First-principles data

- KTiS<sub>2</sub> (R-3m, #166): PBEsol total magnetic moment per atom 0.2 Bohr magnetons per atom
- TiO2 (P63/mmc): HSEsol theoretical electronic band gap 4.8 eV; vs experimental value: TiO2 (anatase, I41/amd): band gap = 3.29 eV
- pyrite-type RuS2 (Pa-3), (001) surface, 11.2 Å film: PBEsol E<sub>surf</sub> 1.4 J m⁻²
- AlB<sub>2</sub>P<sub>3</sub> (P3m1, #156), (11-20) surface, 6.8 Å thick film: PBEsol (remark: doubtful: it includes the strain energy of another functional's geometry) E<sub>surf</sub> 1.0 J m⁻²
- In<sub>3</sub>AlN<sub>4</sub> (Pm, #6): PET-OMAD-S (machine-learned potential) bulk modulus 145 GPa
- Cd<sub>2</sub>Zn<sub>3</sub>S<sub>3</sub>Se<sub>2</sub> (R3m, #160), (11-20) surface, 5.9 Å thick film: PET-OMat-S (machine-learned potential) E<sub>surf</sub> 0.3 J m⁻²
- Ga<sub>2</sub>AlPAs<sub>2</sub> (P3m1, #156): PBE (remark: doubtful: it includes the strain energy of another functional's geometry) formation energy from the elements -0.4 eV atom⁻¹
- GeBiScTe<sub>4</sub>, neutral vacancy on the Sc sublattice (V<sub>Sc</sub>) in a sheet, 28 atoms/cell: LDA (remark: doubtful: the cell, or its vacuum, may be too small for this result) total spin magnetic moment of the cell 0.953 μ_B, maximum atom-resolved spin moment 0.243 μ_B
- Mg<sub>2</sub>Cu<sub>3</sub>Ag (R-3m, #166): LDA mean atomic volume 15 Å3/atom
- TaWN<sub>2</sub> (Imm2, #44), (100) surface, 5.8 Å thick film: PBEsol electronic DOS in a window of about ±0.2 eV centered on the Fermi energy 0.620 states/eV per atom
- WGeSi (I4mm, #107), (110) surface, 9.3 Å thick film: PBE mean NN distance 2.559 angstrom, separation of the film's two opposite outermost atomic planes 7.400 angstrom, separation of the closest pair of atoms 2.507 angstrom
- W<sub>3</sub>Mo<sub>5</sub>N<sub>8</sub> (P3m1, #156): r2SCAN a 2.850 angstrom, lattice parameter c 22.97 angstrom
- Hg<sub>3</sub>Zn<sub>2</sub>SeTe<sub>4</sub> (Cm, #8), neutral vacancy on the Zn sublattice (V<sub>Zn</sub>) (next to 3 Se and 1 Te), supercell size: 30 atoms, reference: pure elements: PBE+D3(BJ) (remark: doubtful: it includes the strain energy of another functional's geometry) ΔE<sub>f</sub> 1.6 eV
- BiSbSeTe<sub>2</sub>, Cl replacing Se (Cl<sub>Se</sub>) in a sheet, site fraction 1/4: PBE a 4.369 angstrom, cell length b 7.475 angstrom, thickness between the outermost atoms 7.103 angstrom, mean distance between the dopant and its 6 nearest neighbours 3.155 angstrom, ΔA<sub>atom</sub>/A<sub>atom</sub> 2.654 %
- zinc-blende InP (F-43m), (110) surface, 12.5 Å film: HSE06@PBE valence band maximum below the vacuum level 5.6 eV; vs experimental value: ionisation energy = 5.68 eV (single crystal, (110) face, photoelectric threshold)
- rock salt indium arsenide, (001) surface, 14.4 Å thick film: PBE+D3(BJ) electronic DOS in a window of about ±0.2 eV centered on the Fermi energy 0.642 states/eV per atom
- ThHf<sub>2</sub>O<sub>6</sub> (P-31m, #162), neutral Hf self-interstitial (Hf<sub>i</sub>), 27 atoms/cell: AM05 total spin magnetic moment of the cell 1.998 μ_B, maximum atom-resolved spin moment 0.650 μ_B
- Ba<sub>2</sub>CuScO<sub>4</sub> (P4/mmm, #123), neutral Sc self-interstitial (Sc<sub>i</sub>), 32 atoms/cell: PBEsol total spin magnetic moment of the cell 1 μ_B, maximum atom-resolved spin moment 0.314 μ_B
- silver copper sulfide (Cmcm, #63), (010) surface, 13.5 Å thick film: PBEsol E<sub>surf</sub> 0.4 J m⁻²
- MgCu2-type ScNi<sub>2</sub>, Ta replacing Sc (Ta<sub>Sc</sub>), site fraction 1/8: PBE substitution energy E<sub>sub</sub> 1.1 eV
- fcc silver, (110) surface, 11.7 Å thick film: PBE E<sub>surf</sub> 0.9 J m⁻²; vs experimental value: Ag (Fm-3m): mean surface energy = 1.14 J/m² (crystal-vapor)
- CaGaGeH (P3m1), (11-20) surface, 6.2 Å film: PBE electron affinity (EA) 3.7 eV
- ScInN<sub>2</sub> (P4/mmm, #123): PBE (remark: doubtful) electron effective mass m* 0.33 m₀
- Ga<sub>2</sub>AlSb<sub>3</sub> (Cm, #8), neutral vacancy on the Sb sublattice (V<sub>Sb</sub>) (next to 2 Al and 2 Ga), supercell size: 30 atoms, reference: pure elements: PBEsol+D3 (remark: doubtful: it includes the strain energy of another functional's geometry) ΔE<sub>f</sub> 3.1 eV
- ZrTi<sub>2</sub>GeO<sub>8</sub> (Pm, #6): PBE+U electron effective mass m* 1.96 m₀
- CuAl<sub>5</sub> (Cmmm, #65), Co replacing Cu (Co<sub>Cu</sub>), site fraction 1/6: PBE electronic DOS in a window of about ±0.4 eV centered on the Fermi energy 0.379 states/eV per atom
- Ti<sub>3</sub>Mo<sub>3</sub>Al<sub>2</sub>C<sub>4</sub> (P3m1, #156), Fe replacing Mo (Fe<sub>Mo</sub>) (site 3 of 3), site fraction 1/12: PBE a 3.023 angstrom, lattice parameter c 18.57 angstrom, mean distance between the dopant and its 3 nearest neighbours 1.989 angstrom, lattice volume change on a per-atom basis -0.545 %
- PdNiSi (Cm, #8): PBE electronic DOS in a window of about ±0.4 eV centered on the Fermi energy 0.266 states/eV per atom
- PdAl2 (Fm-3m), neutral Al vacancy, 48-atom cell, Al-rich: SevenNet-0 (machine-learned potential) ΔE<sub>f</sub> 1.9 eV
- molybdenum disulfide, neutral vacancy on the Mo sublattice (V<sub>Mo</sub>) in a sheet, supercell of 36 atoms at an in-plane biaxial strain of +1.2%: PBEsol thickness between the outermost atoms 3.132 angstrom, avg. 1NN radial relaxation around the defect (+ outward, − inward) 0.074 angstrom, largest atomic shift in the host crystal 0.083 angstrom
- Al<sub>2</sub>PAs (R3m, #160), (11-20) surface, 7.9 Å thick film: PBEsol mean NN distance 2.367 angstrom, separation of the film's two opposite outermost atomic planes 6.580 angstrom, separation of the closest pair of atoms 2.331 angstrom
- alpha-titanium, (0001) surface, 20.4 Å thick film: optB88-vdW theoretical electronic band gap 0.0 eV; vs experimental value: bulk Ti (P63/mmc): band gap = 0 eV (a metal, no gap)